DFT results

Q: What does SCAN give for monoclinic ZrSn$_{3}$Si$_{4}$S$_{2}$O$_{14}$ (space group Pm, monoclinic)?
A: The harmonic mean of the directional hole effective masses is 1.259 m_0.

Q: What does DFT (PBEsol) give for the (101) surface of gamma-TiAl (space group P4/mmm) (9.2 Å film)?
A: The work function φ is 4.4 eV.

Q: What does MACE-MPA-0 (machine-learned potential) give for the (100) surface of WFeCo2P2 (space group Pmn21) (3.6 Å film)?
A: The surface formation energy is 2.2 J/m².

Q: What does rev-vdW-DF2 give for a sheet of VOCl (space group Pmmn) (1 layer)?
A: The energy of cleavage is 0.2 J/m².

Q: What does r2SCAN+D3(BJ) give for a 2D sheet of monoclinic Hf$_{2}$TiS$_{6}$ (space group C2/m, monoclinic) (1-layer)?
A: The electron affinity (EA) is 5.6 eV.

Task: estimate the PBEsol+D3 result for a neutral Zn monovacancy (V$_\text{Zn}$) in orthorhombic Na$_{2}$ZnS$_{2}$ (space group Ibam, orthorhombic) (supercell size: 30 atoms, reference: pure elements) (remark: doubtful: it includes the strain energy of another functional's geometry).
Answer: formation energy E$_{f}$ 3.8 eV

Task: estimate the DFT (PBE) result for a neutral Pb-on-Eu antisite defect (Pb$_\text{Eu}$) in rhombohedral EuPbTe$_{2}$ (space group R$\bar{3}$m, rhombohedral) (28-atom host supercell).
Answer: average outward breathing displacement of the defect's nearest neighbours 0.015 Å and largest atomic shift in the host crystal 0.016 Å

Q: What does DFT (PBEsol) give for a neutral P monovacancy (V$_\text{P}$) in trigonal ordered GaP$_{0.5}$Sb$_{0.5}$ (space group P3m1, trigonal) (36-atom host supercell)?
A: The average outward breathing displacement of the defect's nearest neighbours is -0.557 Å and the largest atomic shift in the host crystal is 2.200 Å.

Task: estimate the DFT (PBEsol) result for rhombohedral AlGaMgO$_{4}$(11$\bar{2}$0) surface (space group R3m, rhombohedral) (film thickness 7.9 Å).
Answer: ionisation energy 5.8 eV

Task: estimate the revTPSS result for the (11-20) surface of In3P2As (space group P3m1) (8.4 Å film) (remark: doubtful: it includes the strain energy of another functional's geometry).
Answer: surface formation energy 0.5 J/m²

Task: estimate the DFT (PBEsol) result for monoclinic PtNiGeSi(100) surface (space group P2$_{1}$, monoclinic) (film thickness 14.6 Å) (remark: doubtful: it includes the strain energy of another functional's geometry).
Answer: surface formation energy 0.9 J/m²

Q: What does DFT (r2SCAN) give for BCT-ZnO(100) surface (film thickness 5.5 Å)?
A: The mean NN distance is 1.861 Å, the z$_{max}$ − z$_{min}$ of the slab's atomic positions is 3.016 Å and the shortest interatomic contact is 1.848 Å.

In experiments on bulk Bi2Te3 (R-3m), the smallest direct gap is 0.18 eV.
Q: What does DFT-LDA give for a 2D sheet of rhombohedral Bi$_{2}$Te$_{3}$ (space group R$\bar{3}$m, rhombohedral) (layer count 2)?
A: The calculated E$_{g}$ (direct) is 0.524 eV.

Q: What does PET-OMat-S (machine-learned potential) give for monoclinic Ga$_{3}$Sn (space group Cm, monoclinic)?
A: The enthalpy of formation is 0.0 eV atom⁻¹.

Task: estimate the hybrid DFT (HSE06) result for a 2D sheet of rhombohedral Sb$_{2}$Te$_{3}$ (space group R$\bar{3}$m, rhombohedral) (layer count 2).
Answer: electron affinity (EA) 4.2 eV

Task: estimate the AM05 result for Zn-site Al (Al$_\text{Zn}$) in rhombohedral Li$_{2}$CdZnP$_{2}$ (space group R3m, rhombohedral) (+2% (0001) biaxial strain ({111} of the parent cubic lattice), 1 out of 4 replaced) (remark: doubtful).
Answer: substitution energy 0.8 eV